MACE-MPA-0 (machine-learned potential) gives TaInS2 (space group P-6m2) a V/N of 21.8 A^3/atom.
MACE-MPA-0 (machine-learned potential) predicts that AuPt$_{2}$Fe (space group P4/mmm) (remark: not the ground state) has a V/N of 15.5 A^3/atom.
PBEsol gives HfSi$_{2}$O$_{6}$ (space group C222) a V/N of 16.9 A^3/atom.
PET-OMAD-S (machine-learned potential) gives PbZn$_{2}$Cd$_{2}$GeO$_{8}$ (space group Pmm2) a V/N of 12.6 A^3/atom.